crystal  symmetry  case  theory  remark  result
reaction Mo(Cp)* + H* → Mo* + CpH* on Si-terminated Mo3Si(110)  -  -  harmonic transition-state theory on RPBE//rev-vdW-DF2  only an estimate, as no saddle converged  log10 of the backward rate constant in s⁻¹ (300 °C, per site at unit coverages) 8.1
Si  Fd-3m  interstitial F at the 90° Shockley partial, Burgers vector 1/6⟨112⟩, line along ⟨110⟩, glide plane (111), core structure: glide set, with the double-period reconstruction, one defect per 15.4 Å of line  r²SCAN  -  distance from F to its nearest atom (in the bulk, charge +1) 1.75 Å; Löwdin charge of F (in the bulk, charge +1) -0.41 e
aqueous-phase scission of the silicon–germanium bond in SiH(GeH3)2-GeH3 (a molecular model for SiGe) by the OH⁻ ion  -  plus 3 explicit H2O, etchant conc. 1 M, proceeding associatively  r2SCAN-D4/SMD//B3LYP-D4  this method missed its lab check; no saddle was found, so a constrained structure stands in for it  Gibbs energy of the second transition state relative to the separated reactants (Si-Ge breaks, 25 °C) 50.9 kJ/mol
Langmuir–Hinshelwood step cyclo[C(C(C)(CH2))CHCHCCHCH](a) + O(a) → cyclo[C(C(C)(CH))CHCHCCHCH](a) + OH(a) over Ru(10-11)  -  -  RPBE//rev-vdW-DF2  -  activation barrier from the separately adsorbed reactants 1.78 eV